When bis(cyclopentadienyl)dimethylhafnium adsorbed on a full inhibitor layer of acetylacetone (enol) (bound by Hacac + OH* → C5H7O2* + H2O; 3.3 per nm²) on amorphous HfO2 surface bearing 6.7 OH groups per nm² (at a gas pressure of 10 Pa, in a 1.19 nm² simulation cell) is calculated with transition-state theory on HSE06-D3(BJ)//r2SCAN+rVV10 (remark: not checked against measurements; one patch of a glass that a learned potential made; with estimated vibrations), the log10 of the equilibrium fractional coverage by the intact molecule at 250 °C, ignoring reactions is -8.1.
We ran transition-state theory on r2SCAN+rVV10 on HfCl4 adsorbed on a full inhibitor layer of CF3COOH (bound by CF3COOH → C2O2F3* + ½ H2; 6.1 per nm²), less one molecule per cell, on clean Cu(111) (at a gas pressure of 10 Pa, in a 1.48 nm² simulation cell) (remark: not checked against measurements; it binds more strongly between the inhibitors; rates may be too high at low temperature; with estimated vibrations) and found that its log10 of the equilibrium fractional coverage by the intact molecule at 250 °C, ignoring reactions is -6.7.
When tricarbonyl(trimethylenemethane)ruthenium adsorbed on a full inhibitor layer of trimethoxy(propyl)silane (bound by Si(nPr)(OMe)3 + H* → SiC5H13O2* + CH4O; 2.8 per nm²) on amorphous SiO2 with 4.1 OH per nm² (1.45 nm² cell, gas at 10 Pa) is calculated with transition-state theory on r2SCAN+rVV10 (remark: not checked against measurements; one patch of a glass that a learned potential made; the slab has a lower form; with estimated vibrations), the log10 of the equilibrium fractional coverage by the intact molecule at 250 °C, ignoring reactions is -10.2.
We ran transition-state theory on HSE06-D3(BJ)//r2SCAN+rVV10 on dichlorobis(cyclopentadienyl)hafnium adsorbed on Si(100)-2×1:H, with a single H on every dimer atom (at a gas pressure of 10 Pa, in a 1.18 nm² simulation cell) (remark: not checked against measurements) and found that its log10 of the equilibrium fractional coverage by the intact molecule at 250 °C, ignoring reactions is -7.3.